[SCAN] Nb3Ru2Mo4 in P-3m1 (remark: doubtful): density of states within about 0.2 eV of the Fermi level = 0.899 states/eV per atom
[DFT (LDA)] NaCl-type YSe: density of states within about 0.2 eV of the Fermi level = 0.478 states/eV per atom, mean Fermi velocity = 8.695 10⁵ m/s
[DFT (PBEsol)] AlB2-type MoB₂, -0.5% [11̄00] uniaxial strain: density of states within about 0.2 eV of the Fermi level = 0.482 states/eV per atom, mean Fermi velocity = 6.575 10⁵ m/s, energy relative to the unstrained cell = 0.356 meV/atom, uniaxial stress, positive in tension = -2.448 GPa
[PBEsol+SOC] Pu2Pt2Pb in P4/mbm: density of states within about 0.2 eV of the Fermi level = 2.586 states/eV per atom, largest spin moment on one atom = 4.537 μB, largest orbital moment on one atom, in size = 2.630 μB